Calculated properties

r2SCAN meta-GGA run on orthorhombic TaTi2C3 [Pnma] finished: colour CIELAB (L*) = 68, colour CIELAB (a*) = -2, colour CIELAB (b*) = -6, colour CIELAB (C*) = 6
r2SCAN meta-GGA run on tetragonal Rh2RuTa [P4/mmm] finished: colour CIELAB (L*) = 82, colour CIELAB (a*) = -1, colour CIELAB (b*) = -2, colour CIELAB (C*) = 2
r2SCAN meta-GGA run on monoclinic SrP3 [C2/m] finished: colour CIELAB (L*) = 65, colour CIELAB (a*) = -1, colour CIELAB (b*) = -3, colour CIELAB (C*) = 3
r2SCAN meta-GGA run on cubic PdIrY2 [Fm-3m] finished: colour CIELAB (L*) = 78, colour CIELAB (a*) = 1, colour CIELAB (b*) = 16, colour CIELAB (C*) = 16